Computed values

amorphous SiO2 of low density, one triplet O2 molecule, at one cell's bottleneck, in a ring of 9 Si and 9 O atoms, centred 2.63 Å from the nearest atom of the undisturbed glass, closest contact O to O 2.74 Å by r2SCAN+rVV10 (remark: the glass is a bond-switching model; the search can miss sites where the gas takes an electron or reacts) -> jump length across the barrier 4.4 Å, maximum net displacement of a glass atom in the jump over the barrier 0.0 Å, saddle-point energy of that single hop relative to its higher-energy endpoint (lower-precision settings) 0.12 eV, saddle-point energy of that single hop relative to its lower-energy endpoint (lower-precision settings) 0.13 eV